DFT results

| compound | case | method | remark | (+2/+1) charge transition level above the VBM of 4H-SiC [eV] |
|---|---|---|---|---|
| an O vacancy near the interface of SiO2 on 4H-SiC(11-20) | 4.7 Å into the amorphous SiO2 from interface 2, at a site bonded to 2 Si | HISS | one site in one model; a metastable level in HSE06; not converged with the cell's size; the same calculation in HSE06 missed its lab check | 2.08 |